Simulation summary

| Compound | Symmetry | System | Functional | Remark | Result |
|---|---|---|---|---|---|
| Si<sub>2</sub>H<sub>6</sub> adsorbed on Si-precovered Mo(321) with 5.4 Si atoms per nm² | - | in-plane cell area 1.11 nm² | RPBE//rev-vdW-DF2 | the same calculation in rev-vdW-DF2 missed its lab check on clean surfaces; an adsorbate has partly split; it may split as it lands | E<sub>ads</sub> (negative if bound) -1.81 eV |
| amorphous phase of In-Ga-Zn-O with 5:1:6 cation stoichiometry | - | O atom (bonded to 2 In and 2 Zn; 3.99 Å from the defect) at interstitial H (charge -1; as a hydroxyl; nearest metals Ga at 2.4 Å, In at 2.5 Å, Ga at 2.5 Å, Zn at 2.6 Å and Zn at 2.6 Å) | r2SCAN | such values missed their lab check; a learned potential made the glass; it may ionize in a larger cell; metals trap two of the electrons, and in HSE06 such forms are almost never as stable as charge +1; includes a lasting rearrangement of the glass | ¹⁷O C_Q 3.56 MHz; asymmetry η<sub>Q</sub> of the quadrupole coupling tensor 0.45 |
| ScF3(100) at its sixfold site | - | reaction Sc* + 3 F* + 3 H(Me2amd)(g) → Sc vacancy + Sc(Me2amd)3(g) + 3 HF(g) (Me2amd = N,N'-dimethylacetamidinate) at a top Sc atom (originally bonded to 6 F), 1.62 nm² cell | HSE06-D3(BJ)//r²SCAN+rVV10 | r2SCAN+rVV10 missed its lab check on which materials etch; includes a rearrangement of the surface; the vacancy's form may be peculiar to r2SCAN+rVV10 | energy change of the overall reaction per etched atom 5.95 eV |
| amorphous phase of In-Ga-Zn-O with 1:3:6 cation stoichiometry | - | Ga atom (bonded to 4 O; 3.36 Å from the defect) at an O vacancy holding two H (charge +2; as one H on metal and a hydroxyl; the missing O was bonded to 2 Ga and 1 Zn; nearest metals Ga at 1.8 Å, Ga at 1.9 Å, Zn at 2.6 Å, Zn at 3.2 Å and Ga at 3.4 Å) | HSE06 on r²SCAN geometries | such values missed their lab check; a learned potential made the glass | ⁷¹Ga quadrupolar coupling constant C_Q 11.4 MHz |
| N impurity at the Σ9 (114)[1-10] symmetric tilt grain boundary in body-centered cubic W | - | solute coverage of one atom per 0.85 nm² | r2SCAN | not checked against measurements | ΔE<sub>FS</sub>, interstitial solute from bulk W to the cleaved surface, solute not relocated after cleavage (negative if bound) -3.28 eV |
| elementary step NH<sub>3</sub>* → NH<sub>2</sub>* + H* at the Al/Ru-terminated (110) surface of RuAl | - | - | harmonic transition-state theory on rev-vdW-DF2 | this method missed its lab check on barriers | log10 of the forward rate constant in s⁻¹ at 200 °C 1.7; log10 of the forward rate constant in s⁻¹ at 300 °C 3.5; log10 of the forward rate constant in s⁻¹ at 400 °C 4.7; lg(k<sub>rev</sub>/s⁻¹) at 300 °C, site-normalised, unit coverages 1.6; reactive sticking coefficient at 300 °C (log10) -3.1 |
| indium phosphide | F-43m, #216 | recoiling P atom, E<sub>recoil</sub> = 15.7 eV, single run, T = 0 K, N = 144 atoms, CN = 4 (In), PKA direction [-0.08 -1 -0.75], 33° off the PKA→In bond vector, impact parameter b = 0.7 Å to P 4.1 Å ahead | PBEsol on r²SCAN geometries | not checked against measurements | excess potential energy ΔE<sub>pot</sub> over the pristine lattice at the trajectory's highest-energy snapshot 11.34 eV |
| otherwise H-covered Si(001)-2×1, with its top layer of Ge | - | reaction SnH2* → Sn* + H2(g) (elimination from an adsorbed fragment; the group's H leaves with one of its own H atoms) bridging the two atoms of one dimer (Ge and Ge), in-plane supercell area of 2.36 nm² | r²SCAN+rVV10 | - | zero-point contribution to the reaction energy, products at infinite separation -0.08 eV |
| amorphous phase of In-Ga-Zn-O with 1:4:1 cation stoichiometry | - | O atom (bonded to 1 In and 2 Ga; 3.93 Å from the defect) at an O vacancy (charge 0; the missing O was bonded to 1 In, 1 Ga and 1 Zn; nearest metals Ga at 1.5 Å, In at 1.8 Å, Zn at 2.5 Å, Ga at 3.3 Å and Ga at 3.5 Å) | r2SCAN | not checked against measurements; a learned potential made the glass; with the core hole its sign may differ | O 1s BE shift (initial state only) vs. mean O BE of the defect-free film -0.59 eV; ΔE<sub>B</sub>(O 1s, initial state) with respect to the same site in the defect-free cell -0.18 eV |
| molybdenite (molybdenum disulphide) | P6<sub>3</sub>/mmc, #194 | Cl incorporated on the S sublattice paired with N incorporated on the S sublattice, 2H polytype, at the measured lattice, charge 0, C3v symmetry, local vibrational mode: the 3rd highest of 3, mostly of atoms other than the defect's N, in a phonon gap | r2SCAN | - | largest single-atom fractional contribution to the mode kinetic energy among the 3 Mo neighbors 1.99 Å away from the N of the defect 0.24; mode KE fraction on one Mo at 1.99 Å from defect N (2nd highest of 3 values) 0.17; mode KE fraction on one Mo at 1.99 Å from defect N (3rd highest of 3 values) 0.17; fractional contribution of the defect's nitrogen atom to the kinetic energy of the mode 0.03 |
| the reaction CF3C(O)2CC(CF3)O* → CF3C(O)CC(CF3)O* + O* on Rh(100) | - | - | harmonic transition-state theory on RPBE//rev-vdW-DF2 | - | log10 of the forward rate constant in s⁻¹ at 200 °C 11.6; log10 of the forward rate constant in s⁻¹ at 300 °C 12.0; log10 of the forward rate constant in s⁻¹ at 400 °C 12.2; lg(k<sub>rev</sub>/s⁻¹) at 300 °C, site-normalised, unit coverages 3.2 |
| F-43m SiGe host with magnesium incorporated at 3.12% of the silicon lattice positions (7.3×10²⁰ cm⁻³) | - | ordered alloy supercell, periodic charge-neutral doping, pristine r2SCAN lattice constants, SOC not included | TASK on r²SCAN geometries | not checked against measurements; one dopant per cell can't show mixed charge states | number of mobile holes per impurity atom 2 |
| gallium arsenide | - | C incorporated on the As sublattice paired with S incorporated on the As sublattice, charge 0, Cs symmetry, local vibrational mode: the 3rd highest of 3, mainly a stretch of Ga-C | RPBE at r²SCAN's lattice | - | vibrational wavenumber in the harmonic approximation using a cell with 64 sites and a single k point 539 cm⁻¹ |
| gaseous RhCl4 | - | name: rhodium tetrachloride | binary-encounter-Bethe (BEB) theory on G0W0 levels//ωB97X-D3(BJ) | not checked against measurements | total electron-impact ionization cross section Q<sub>ion</sub>(12 eV) 0.337 Å²; total electron-impact ionization cross section Q<sub>ion</sub>(15 eV) 2.58 Å²; total electron-impact ionization cross section Q<sub>ion</sub>(20 eV) 7.19 Å²; total electron-impact ionization cross section Q<sub>ion</sub>(30 eV) 13.1 Å²; total electron-impact ionization cross section Q<sub>ion</sub>(50 eV) 17.9 Å²; total electron-impact ionization cross section Q<sub>ion</sub>(70 eV) 18.7 Å² |
| AlH<sub>3</sub>Cl(ads) → AlH<sub>3</sub>(ads) + Cl(ads) on Al-terminated D023-ZrAl<sub>3</sub>(110) | - | - | r²SCAN+rVV10//rev-vdW-DF2 | this method puts whole depositions too far uphill | reaction energy E<sub>rxn</sub>, non-interacting separate adsorbates -0.34 eV |
| molybdenum disilicide | I4/mmm, #139 | dissolved Pd, element-rich limits at μ<sub>i</sub> = μ<sub>i</sub>(pure element) or where a vacancy formation energy reaches zero, other compounds neglected | PBEsol on r²SCAN geometries | the same calculation in r2SCAN missed its lab check; may not be converged with the cell's size; this route is in doubt | activation energy for Mo-vacancy-mediated diffusion at equilibrium under Mo-rich conditions, referenced to the most stable site 10.53 eV; equilibrium activation energy for diffusion by the Si vacancy mechanism, relative to its most stable site (Mo-rich limit) 2.53 eV; equilibrium activation energy for diffusion by the Mo vacancy mechanism, relative to its most stable site (Si-rich limit) 7.96 eV; activation energy for Si-vacancy-mediated diffusion at equilibrium under Si-rich conditions, referenced to the most stable site 5.37 eV |